DFT results

FeLaMnS₄ (#125) was studied in DFT (r2SCAN), where its largest atomic magnetic moment equals 3.91 μB, its net magnetization equals 0.00 T and its ferromagnetic stabilization energy relative to the lowest competing magnetic order equals -331 meV per magnetic atom.

Cu₃LiTe₄V (#215) was studied in DFT (r2SCAN), where its formation energy per atom equals -0.4 eV per atom.